DFT results

r2SCAN with hybrid band edges predicts that amorphous Sm0.7Mg0.3O1.35 on GaN (remark: a learned potential made the glass; 4f levels left out) has a hole barrier of 1.089 eV. r2SCAN with HSE06 band edges predicts that NbSc on Al₂O₃ (remark: a learned potential made the glass; doubtful) has a hole barrier of 4.904 eV. r2SCAN with HSE06 band edges gives largely disordered Hf3Os on amorphous HfO2 with 2 O/nm² between them (remark: a learned potential made the glass; doubtful) a hole barrier of 4.399 eV. r2SCAN with HSE06 band edges predicts that largely disordered Au3Zr on amorphous ZrO2 with 2 O/nm² between them (remark: a learned potential made the glass; doubtful) has a hole barrier of 3.763 eV.